cubic Bi1 Hg1 K1 [F-43m]
functional: r²SCAN
volume: 34 Å³/atom

orthorhombic Ni4 Si1 Yb1 [Cmmm]
functional: r²SCAN
volume: 13 Å³/atom

Ba2AgO2Cl2 [I4/mmm]
functional: r²SCAN
volume: 21 Å³/atom

Hf6OsTe2 [P-62m]
functional: rev-vdW-DF2
volume: 21 Å³/atom